| formula | system | functional | remark | result |
|---|---|---|---|---|
| metal-ferroelectric-metal stack of (111)-oriented Pca2_1 Hf0.5Zr0.5O2 and Rh(111) electrodes at zero bias | 6 cation planes thick, ordered alloy, fcc Rh strained to fit the film, abrupt single-domain model, polarization counted from cubic fluorite, with 1/2 O added for each outermost cation at its top interface | r²SCAN+rVV10 | not checked against measurements | difference between the polarities in the two interfaces' mean electron barrier (polarized up minus down) 0.08 eV; energy difference between the polarities (polarized up minus down) -0.52 J/m²; voltage on the top electrode that makes both polarities equally stable (to first order) 0.76 V |
| shorted FeCAP made of (001)-oriented Pca21 Hf0.5Zr0.5O2 and W(110) electrodes | 8 cation planes thick, ordered alloy, bcc W strained to fit the film, abrupt single-domain model, polarization counted from cubic fluorite, with Nb in place of the metal of the electrode's first plane at its top interface | PBEsol on r²SCAN+rVV10 geometries | not checked against measurements | difference between the polarities in the two interfaces' mean electron barrier (polarized up minus down) -0.24 eV; energy difference between the polarities (polarized up minus down) 0.62 J/m² |